Computed values

crystal & system & functional & remark & grafting energy per additional molecule between grafting densities of 2.45 and 4.90 nm⁻² (negative = favourable) [eV] \\
\hline
(101) surface of α-cristobalite SiO2 with a single-silanol density of 4.9 nm⁻² & ordered monolayer of the silanetriol C11H26O4Si (O-H* + R-Si(OH)3 → O-Si(OH)2R* + H2O, R = 11-hydroxyundecyl) & BEEF-vdW on rev-vdW-DF2 geometries & not checked against measurements; the silanes aren't cross-linked; a small difference, which magnifies errors & -1.1 \\